First-principles data

[ωB97M-V/SMD//B3LYP-D4] the second transition state in the aqueous cleavage of the Ge-F bond of Ge(OH)3-F by HF with H3O⁺, 3 further explicit waters, etchant at 1 mol/L, its parts already together, associative path; at this point: Ge-F breaks and H transfer: Ge-F Wiberg bond order (bond to the leaving group) = 0.10, IAO net charge q(Ge) of the central atom = 1.85 e, leaving-fluorine IAO charge = -0.58 e